{"compound": "interstitial H in amorphous InGaZnO4 of low density (4.75 g/cm³)", "system": "168-atom sample no. 6, Fermi level at the conduction band minimum, against ½H2", "method": "HSE06 (relaxed in HSE06)", "remark": "a learned potential made the glass; not checked against measurements; includes a lasting rearrangement of the glass", "most-stable-site formation energy (charge -1, OH plus two adjacent trapped electrons) [eV]": -0.72}